First-principles data

W3NbS8 [Pmm2, orthorhombic] / DFT (PBE) / density of states within about 0.4 eV of the Fermi level: 0.227 states/eV per atom